{"compound": "GeO2/Ge(111) interface", "system": "Ge dangling bond (backed by three Ge) (charge 0; spin moment 1 μB; 1.0 Å into the Ge from the interface; nearest its centre are Ge at 0.0 Å, Ge at 2.4 Å and Ge at 2.4 Å) in a stack", "method": "PBEsol on HSE06 geometries", "remark": "atoms' shifts narrowly missed their lab check; one small model of the interface", "defect-induced O 1s BE shift without final-state effects (mean of 2 atoms 4.0 Å from the defect center) [eV]": 0.00, "defect-induced Ge 2p BE shift without final-state effects (mean of 3 atoms 4.1 Å from the defect center) [eV]": 0.01}
{"compound": "orthorhombic IrSi (iridium monosilicide)", "space_group": "Pnma", "system": "Os substitutional on Ir, rich limits from the elemental reference phases or the onset of spontaneous vacancy formation, neglecting secondary compound phases", "method": "RPBE on r²SCAN geometries", "remark": "not checked against measurements", "dissolution energy of Os from bulk Os (Ir-rich) [eV]": 0.93, "dissolution energy of Os from bulk Os (Si-rich) [eV]": -0.40}
{"compound": "the product complex of the gas-phase protolysis Mo((CH3)3CN)2(N(CH3)2)2 + HCOOH → Mo((CH3)3CN)2(N(CH3)2)(HCOO) + HN(CH3)2", "system": "singlet", "method": "ωB97X-D3(BJ)", "r(H–N) for the bond made in the reaction [Å]": 1.03, "Mayer bond order of the H–N bond formed in the reaction": 0.90}
{"compound": "uncovered amorphous InGaZnO4 surface", "system": "etch step *In + *OH + HCl(g) → *In-Cl + H2O(g) (HCl turning OH into H2O, with its Cl going to In; once the site has reacted with 1 HCl), simulation cell with a 1.16 nm² cross-section parallel to the surface", "method": "r²SCAN+rVV10", "remark": "one patch of a glass that a learned potential made; the path doesn't form the gaseous product; the reference surface relaxed to a lower form", "zero-point correction to the activation barrier from the adsorbed state [eV]": -0.06, "ZPE correction to the transition-state energy (vs. separated reactants) [eV]": -0.02}
{"compound": "HfO2", "space_group": "Pca21", "system": "La on Hf's site next to La on Hf's site, charge -1, spin 1/2, about C1 symmetry, nucleus: La with 8 O at 2.21 to 3.02 Å, part of the defect, 4.72 Å from the atom with the most spin", "method": "DD-PBE0 on HSE06 geometries", "remark": "this charge is never the stable one; the defect's images may have set the spin's place; the electron may be partly the host's own; the isotropic part lacks core polarization", "¹³⁹La Fermi contact hyperfine coupling [MHz]": 27.7, "anisotropic ¹³⁹La hyperfine coupling constant b (A∥ = a + 2b) [MHz]": 16.4}
{"compound": "otherwise H-passivated Ge(001)-2×1 surface", "system": "reaction SnCl3* + H* → SnCl2* + HCl(g) (elimination from an adsorbed fragment; the group's Cl leaves with the other site's H) at the two atoms of one dimer (Ge-SnCl3 and Ge-H), cell cross-section 2.56 nm² parallel to the surface", "method": "RPBE//r²SCAN+rVV10", "remark": "not checked against measurements; the path's product lies well above the lowest; the surface rearranged as it relaxed", "E_rxn to fully separated products [eV]": 1.54, "reaction energy to the adsorbed products, before desorption [eV]": 1.57, "ΔE_des of the gaseous product [eV]": -0.03}
{"compound": "amorphous SiO2 with 2.1 OSiMe3 and 2.1 OH per nm²", "system": "etch step (*O)3Si(OSi(CH3)3) + HCl(g) → (*O)3SiCl + Si(CH3)3(OH)(g) (HCl replacing OSi(CH3)3), at the Si that starts bonded to O at 1.59, O at 1.61, O at 1.65 and O at 1.65 Å, whose 1.59 Å bond breaks, 1.45 nm² cell", "method": "HSE06-D3(BJ)//r²SCAN+rVV10", "remark": "not checked against measurements; one patch of a glass that a learned potential made; one site of one small amorphous model", "energy of adsorption before reaction (negative = favourable) [eV]": -0.41, "reaction energy from separated reactants to separated products [eV]": 0.65, "reaction energy before product desorption (relative to isolated reactants) [eV]": 0.15, "E_des of the gaseous product [eV]": 0.50}
{"compound": "the aqueous oxidation of the Ge-Te bond of GeH2(OH)-TeGeH3 (a cluster model of GeTe) by H2O2", "system": "3 further explicit waters, etchant at 1 mol/L, a second alternative to the lowest path found, multistep oxidation", "method": "LC-ωPBE-D3(BJ)/SMD//B3LYP-D4", "remark": "this method missed its lab check", "largest free energy barrier at 25 °C measured from the reactants or any preceding minimum [kJ mol⁻¹]": 144.7}
{"compound": "hydroxylated α-Al2O3(0001), with 15.3 bridging OH per nm²", "system": "intact adsorbed In(NMe2)3, coverage 0.73 per nm²", "method": "r²SCAN on r²SCAN+rVV10 geometries", "vacuum-level shift upon adsorption (vs. the adsorbate-free surface) [eV]": 0.06}
{"compound": "non-crystalline In-Zn oxide of metal composition In:Zn = 5:1", "system": "O atom (bonded to 2 In and 1 Zn; to 3 In and 1 Zn without the defect; 3.68 Å from the defect) at interstitial H (charge +1; as a hydroxyl; nearest metals Zn at 2.5 Å, Zn at 2.5 Å, In at 2.7 Å, In at 2.7 Å and In at 2.8 Å)", "method": "LAK on r²SCAN geometries", "remark": "such values missed their lab check; a learned potential made the glass", "¹⁷O quadrupolar coupling constant C_Q [MHz]": -2.37}
{"compound": "bare W(110)", "system": "N atom (bonded to 2 C and Si, and to W of the surface) of intact adsorbed SiMe3(NEt2), coverage 0.88 per nm²", "method": "r²SCAN ΔSCF on r²SCAN+rVV10 geometries", "remark": "its lab check passed, but had no case like this", "BE(N 1s) relative to the Fermi edge with single-line experimental calibration [eV]": 399.31}
{"compound": "reaction Ti(CH3)Cl3* + H* → Ti(CH3)Cl2* + HCl* on Si-terminated C54-TiSi2(111) precovered with 17.6 H per nm²", "system": "1.36 nm² of surface per periodic cell", "method": "optB88-vdW//rev-vdW-DF2", "remark": "the same calculation in rev-vdW-DF2 missed its lab check on clean surfaces' barriers; the surface itself rearranges; the layer rearranges into a higher form than its reference, and a lower one may exist; it may split as it lands; the layer has a lower arrangement that the search missed; the barrier may be far too high, as the path may not begin at the reactant's lowest pose; the search may have missed a lower arrangement of the layer; may include a further rebuilding of the surface", "activation energy relative to the separately adsorbed reactants [eV]": 3.14}